First-principles data

At the RPBE level, a V monomer on Hf(0001) (remark: the same calculation in r2SCAN+rVV10 missed its lab check on barriers; the slab's magnetism may be an artefact) shows a hopping diffusion barrier in the easiest direction of 0.034 eV.